How well do first-principles methods describe NaNdO2 (I41/amd)?

### Lattice constant c
| source | value | notes |
|---|---|---|
| GGA-PBE | 10.89 Å | calculated |
| GGA-PBEsol | 10.68 Å | calculated |
| measured | 10.862 Å | tetragonal α-LiFeO2 structure |

### Lattice constant a
| source | value | notes |
|---|---|---|
| GGA-PBE | 4.769 Å | calculated |
| GGA-PBEsol | 4.693 Å | calculated |
| measured | 4.741 Å | tetragonal α-LiFeO2 structure |